1. Nb4N3 in I4/mmm, tetragonal, Ir dissolved, rich limits set by the pure elements or spontaneous vacancies, ignoring other compounds: RPBE on r2SCAN geometries (remark: not checked against measurements) equilibrium activation energy for diffusion by the interstitial mechanism, relative to its most stable site (Nb-rich limit) 4.49 eV, equilibrium activation energy for diffusion by the interstitial mechanism, relative to its most stable site (N-rich limit) 5.87 eV
2. WC in P-6m2, dissolved Fe, rich limits set by the pure elements or spontaneous vacancies, ignoring other compounds: DFT-r2SCAN (remark: not checked against measurements) equilibrium activation energy for diffusion by the interstitial mechanism, relative to its most stable site (W-rich limit) 6.89 eV, equilibrium activation energy for diffusion by the interstitial mechanism, relative to its most stable site (C-rich limit) 7.35 eV
3. zirconium carbide (ZrC) in Fm-3m, cubic, Fe dissolved, rich limits set by the pure elements or spontaneous vacancies, ignoring other compounds: optB86b-vdW on r2SCAN geometries (remark: not checked against measurements) equilibrium activation energy for diffusion by the interstitial mechanism, relative to its most stable site (Zr-rich limit) 2.09 eV, equilibrium activation energy for diffusion by the interstitial mechanism, relative to its most stable site (C-rich limit) 3.22 eV
4. hafnium diboride (HfB2) in P6/mmm, hexagonal, Li dissolved, rich limits set by the pure elements or spontaneous vacancies, ignoring other compounds: optB86b-vdW on r2SCAN geometries (remark: not checked against measurements; may not be converged with the cell's size; this route is in doubt) equilibrium activation energy for diffusion by the interstitial mechanism, relative to its most stable site (Hf-rich limit) 4.67 eV, equilibrium activation energy for diffusion by the interstitial mechanism, relative to its most stable site (B-rich limit) 7.80 eV
5. tantalum nitride (TaN) in P-62m, hexagonal, Mg dissolved, rich limits set by the pure elements or spontaneous vacancies, ignoring other compounds: optB86b-vdW on r2SCAN geometries (remark: not checked against measurements; may not be converged with the cell's size; this route is in doubt) equilibrium activation energy for diffusion by the interstitial mechanism, relative to its most stable site (Ta-rich limit) 9.64 eV, equilibrium activation energy for diffusion by the interstitial mechanism, relative to its most stable site (N-rich limit) 12.32 eV
6. trimolybdenum silicide (Mo3Si) in Pm-3n, cubic, Ga dissolved, rich limits set by the pure elements or spontaneous vacancies, ignoring other compounds: PBEsol on r2SCAN geometries (remark: not checked against measurements) equilibrium activation energy for diffusion by the interstitial mechanism, relative to its most stable site (Mo-rich limit) 8.14 eV, equilibrium activation energy for diffusion by the interstitial mechanism, relative to its most stable site (Si-rich limit) 6.66 eV
7. molybdenum monocarbide (MoC) in P-6m2, hexagonal, Au dissolved, rich limits set by the pure elements or spontaneous vacancies, ignoring other compounds: PBEsol on r2SCAN geometries (remark: not checked against measurements) equilibrium activation energy for diffusion by the interstitial mechanism, relative to its most stable site (Mo-rich limit) 8.83 eV, equilibrium activation energy for diffusion by the interstitial mechanism, relative to its most stable site (C-rich limit) 9.28 eV
8. TiSi2 in Cmcm, dissolved Ag, rich limits set by the pure elements or spontaneous vacancies, ignoring other compounds: PBEsol on r2SCAN geometries (remark: not checked against measurements) equilibrium activation energy for diffusion by the interstitial mechanism, relative to its most stable site (Ti-rich limit) 6.34 eV, equilibrium activation energy for diffusion by the interstitial mechanism, relative to its most stable site (Si-rich limit) 5.33 eV
9. niobium nitride (NbN) in P-6m2, hexagonal, Zn dissolved, rich limits set by the pure elements or spontaneous vacancies, ignoring other compounds: PBEsol on r2SCAN geometries (remark: not checked against measurements) equilibrium activation energy for diffusion by the interstitial mechanism, relative to its most stable site (Nb-rich limit) 7.45 eV, equilibrium activation energy for diffusion by the interstitial mechanism, relative to its most stable site (N-rich limit) 10.12 eV
10. titanium (Ti) in P63/mmc, hexagonal, Zn dissolved: DFT-r2SCAN (remark: this method missed its lab check) equilibrium activation enthalpy of interstitial diffusion, with its most stable site as the zero of energy 2.74 eV
11. tantalum hemicarbide (Ta2C) in P-3m1, trigonal, Pd dissolved, rich limits set by the pure elements or spontaneous vacancies, ignoring other compounds: DFT-r2SCAN (remark: not checked against measurements) equilibrium activation energy for diffusion by the interstitial mechanism, relative to its most stable site (Ta-rich limit) 6.51 eV, equilibrium activation energy for diffusion by the interstitial mechanism, relative to its most stable site (C-rich limit) 7.61 eV
12. palladium silicide (Pd2Si) in P-62m, hexagonal, Co dissolved, rich limits set by the pure elements or spontaneous vacancies, ignoring other compounds: RPBE on r2SCAN geometries (remark: not checked against measurements; this route is in doubt) equilibrium activation energy for diffusion by the interstitial mechanism, relative to its most stable site (Pd-rich limit) 2.20 eV, equilibrium activation energy for diffusion by the interstitial mechanism, relative to its most stable site (Si-rich limit) 2.74 eV